{"formula": "SrAuAs (strontium gold arsenide)", "sg": "P-6m2, #187", "case": "neutral v_Au (site 2 of 2), vs. pure elements, 36 atoms/cell", "xc": "PBEsol", "formation energy [eV]": 0.75}
{"formula": "Nb2CN", "sg": "P3m1, #156", "xc": "r2SCAN-L", "density of states within about 0.4 eV of the Fermi level [states/eV per atom]": 0.395}
{"formula": "Zr4TaNbSi4 (zirconium tantalum niobium silicide)", "sg": "P4/m, #83", "xc": "PBEsol", "volume [Å³/atom]": 17.3}
{"formula": "intermetallic La8Ag6CuAu", "sg": "I4/mmm, #139", "xc": "PET-OMat-S (machine-learned potential)", "bulk modulus [GPa]": 51}